Simulation summary

a free-standing HfO₂ slab (parent phase: tetragonal P42/nmc, orientation: (100), cation layers: 8) (O exchanged for NH on both surfaces at 3 per 37 Å² each, indexed to lattice parameters 3.6, 3.6 and 5.2 Å) was studied in r²SCAN+rVV10 (remark: not checked against measurements; it may have no barrier to the lower form; only metastable), where its mean metal–ligand bond length of surface NH species attached to 3 metal centres equals 2.24 Å, its mean net Bader charge of NH bridging 3 cations at the surface equals -1.23 e, its mean metal–ligand bond length of surface NH₂ species attached to 2 metal centres equals 2.36 Å, its mean net Bader charge of NH₂ bridging 2 cations at the surface equals -0.66 e, its ⟨M–O⟩ bond length of 3-coordinated surface O atoms equals 2.13 Å and its average Bader charge of surface O_3c equals -1.34 e.

Within r²SCAN+rVV10, a free-standing (011) film of 8 cation layers cut from polar orthorhombic (Pca21) ZrO2 (polar axis c, with 1 × (O replaced by NH) on each face per 38 Å² cell, faces named by its polarization as cut) (remark: not checked against measurements; the film left that phase as it relaxed, and what it became depends on the search) is found to have an average cation–NH bond length for 3-fold coordinated NH on the positive polar surface of 2.27 Å, an average net Bader charge of 3-fold cation-coordinated NH at the positive polar surface of -1.20 e, a mean bond length of oxygen with 3 cation neighbours on the positively polarised face of 2.15 Å and an average Bader charge of O_3c on the P+ surface of -1.32 e.

a free-standing Hf₀.₅Zr₀.₅O₂ slab (parent phase: tetragonal P42/nmc, orientation: (101), cation layers: 5) (indexed using lattice parameters 3.6, 3.6 and 5.2 Å, Hf planes alternating with Zr planes, 2 O-to-NH exchange(s) per 45 Å² on each of the two surfaces) was studied in r²SCAN+rVV10 (remark: not checked against measurements; sensitive to the arrangement of H), where its mean bond length of NH with 3 nearest-neighbour cations at the face of lower vacuum energy equals 2.33 Å, its average Bader charge of NH bonded to 3 cations on the surface with the lower vacuum level equals -1.24 e, its mean d(M–O_3c) on the lower-E_vac face equals 2.20 Å, its Bader charge averaged over O sites bound to 3 cations on the face of lower vacuum level equals -1.35 e, its mean d(M–O_4c) on the lower-E_vac face equals 2.21 Å and its Bader charge averaged over O sites bound to 4 cations on the face of lower vacuum level equals -1.34 e.